| formula | space group | theory | remark | formation energy [eV/atom] |
|---|---|---|---|---|
| orthorhombic Ba<sub>2</sub>NaSr | Cmmm | rSCAN | doubtful: it includes the strain energy of another functional's geometry | 0.01 |
| rhombohedral LaC<sub>3</sub>O<sub>6</sub>H<sub>3</sub> | R3m | r²SCAN | - | -1.59 |
| trigonal HfPt<sub>2</sub>SSe<sub>5</sub> | P3m1 | rVV10 | - | -0.67 |
| tetragonal ordered Cs<sub>0.5</sub>K<sub>0.5</sub>HI<sub>2</sub> | I422 | MS2 | doubtful: it includes the strain energy of another functional's geometry | -0.87 |
| orthorhombic CuNbPdRu | Pmmm | vdW-DF2 | - | -0.19 |
| rhombohedral Al<sub>4</sub>PdSi | R-3m | SCAN | doubtful: it includes the strain energy of another functional's geometry | -0.37 |
| tetragonal Pt<sub>4</sub>Zn | I4/m | PBEsol | - | -0.22 |
| cubic Ag<sub>3</sub>Ge | Pm-3m | PET-OMAD-S (machine-learned potential) | - | 0.07 |
| orthorhombic Al<sub>2</sub>RhZr | Cmcm | HSE06 | doubtful: it includes the strain energy of another functional's geometry | -0.95 |
| tetragonal ordered MgS<sub>0.2</sub>Te<sub>0.8</sub> | I-4m2 | PET-OMAD-S (machine-learned potential) | - | -0.92 |
| trigonal KScSe<sub>2</sub> | P-3m1 | PBEsol | - | -1.61 |
| CaYNO | P4/mmm | LDA | doubtful: it includes the strain energy of another functional's geometry | -2.64 |